Calculated properties

* La2FeGe4 in Amm2: MACE-MPA-0 (machine-learned potential) (remark: without LO-TO splitting) top zone-centre optical mode 263 cm⁻¹